{"compound": "substrate-free ZrO2 film with a thickness of 2 cation layers, cut parallel to the (111) plane of the polar Pca21 crystal", "system": "polar axis c, with 4 H2O taken up on each face per 46 Å² cell", "method": "HSE06 on r2SCAN+rVV10 geometries", "remark": "this method missed its lab check; some molecules are loosely bound and turn easily; sensitive to the arrangement of H; the k-mesh can miss a band edge", "ionisation potential from the bulk valence band maximum at the positively polarised face [eV]": 6.49, "IE from the bulk valence band edge (P⁻ face) [eV]": 6.87}
{"compound": "the reaction CH3CH2CH2CH3* → CH3CH2CH2CH2* + H* on Si-terminated tetragonal WSi2(112)", "method": "RPBE//rev-vdW-DF2", "remark": "the reactant is unbound in this method, so this means little", "activation energy from the adsorbed reactant [eV]": 1.57}
{"compound": "wurtzite zinc monoxide", "space_group": "P63mc", "system": "vacancy on the Zn sublattice, charge -2, no free-carrier scattering, averaged over directions", "method": "HSE06 (partly with r2SCAN force constants) + T-matrix and Boltzmann transport", "remark": "the same calculation in r2SCAN missed its lab check on dopants that give free carriers; the defect's scattering is probably a little low; a lower structure may have been missed; this charge state may not be the stable one; rough, as an atom is too loosely held to be harmonic", "concentration of defects at which the phonon thermal conductivity at 300 K falls by 10% [cm^-3]": 6.3e+18, "concentration of defects at which the phonon thermal conductivity at 300 K falls by 50% [cm^-3]": 8.9e+19}
{"compound": "amorphous SiO2 with 4.1 OH/nm²", "system": "reaction [C2H3O2]* + HfCl4 → Cl* + [C2H3O2]HfCl3 at a full inhibitor layer of acetic acid (bound by AcOH + OH* → C2H3O2* + H2O; 3.4 per nm²), less one molecule per cell,, 1.45 nm² cell, gas at 10 Pa", "method": "transition-state theory on optB88-vdW//r2SCAN+rVV10", "remark": "not checked against measurements; one patch of a glass that a learned potential made; the slab has a lower form; with estimated vibrations", "common logarithm of the forward reaction rate coefficient (per second, from the adsorbed state) at 250 °C": -0.5}